With r2SCAN shifted to the HSE06 gap, we obtain for FGaO (space group P21/c) a RI at 589 nm (vibration direction 16° from a) of 1.64, a n (E ∥ b, λ = 589 nm) of 1.65 and a refractive index (589 nm, 28° from c) of 1.68.

With r2SCAN+rVV10 shifted to the HSE06 gap, we obtain for Ba2CaBi2 (space group Ibam) a real part of the refractive index for E ∥ a at 589 nm of 4.17, a n (E ∥ b, λ = 589 nm) of 3.61 and a nc(589 nm) of 3.82.

With r2SCAN+U+rVV10 shifted to the HSE06 gap, we obtain for Cl8Cu2MnRb (space group P-1) a RI at 589 nm (vibration direction 29° from a) of 1.86, an index of refraction at 21° to the b-axis for a wavelength of 589 nm of 2.18 and a refractive index (589 nm, 55° from c) of 2.36.

With r2SCAN shifted to the HSE06 gap, we obtain for Ba3F12Sc2 (space group P4/mbm) an index of refraction at 589 nm for light polarized perpendicular to the c-axis of 1.55 and a nc(589 nm) of 1.56.

With r2SCAN+U shifted to the HSE06 gap, we obtain for BaCr2La2O7 (space group I4/mmm) an index of refraction at 589 nm for light polarized perpendicular to the c-axis of 2.17 and a nc(589 nm) of 2.23.

With r2SCAN+rVV10 shifted to the HSE06 gap, we obtain for C6H15AgF6N3P (space group P-1) an index of refraction at 23° to the b-axis for a wavelength of 589 nm of 1.57, a refractive index (589 nm, 46° from c) of 1.58 and a RI at 589 nm (vibration direction 11° from a) of 1.60.

Calculations on C32H34N2O2S2 (space group P-1) with r2SCAN+rVV10 shifted to the HSE06 gap yield a refractive index (589 nm, 30° from c) of 1.42, a RI at 589 nm (vibration direction 45° from a) of 1.60 and an index of refraction at 36° to the b-axis for a wavelength of 589 nm of 2.22.

With r2SCAN shifted to the HSE06 gap + SOC, we obtain for AgBiOSe (space group Pca21) a real part of the refractive index for E ∥ a at 589 nm of 4.25, a n (E ∥ b, λ = 589 nm) of 4.18 and a nc(589 nm) of 4.35.

Calculations on BaAg(SeO3)2 (space group C2/c) with r2SCAN shifted to the HSE06 gap yield a n (E ∥ b, λ = 589 nm) of 1.82, a RI at 589 nm (vibration direction 23° from a) of 2.10 and a refractive index (589 nm, 40° from c) of 2.25.

With r2SCAN+rVV10 shifted to the HSE06 gap, we obtain for C12H11NO3 (space group P-1) a RI at 589 nm (vibration direction 21° from a) of 1.63, a refractive index (589 nm, 43° from c) of 1.86 and a refractive index (589 nm, 49° from c) of 1.91.

Calculations on Co2F6K (space group C2/m) with r2SCAN+U shifted to the HSE06 gap yield a n (E ∥ b, λ = 589 nm) of 0.94, a RI at 589 nm (vibration direction 46° from a) of 1.50 and a refractive index (589 nm, 21° from c) of 1.60.

With r2SCAN+rVV10 shifted to the HSE06 gap, we obtain for GeLi2SrTe4 (space group I-42m) an index of refraction at 589 nm for light polarized perpendicular to the c-axis of 3.06 and a nc(589 nm) of 2.93.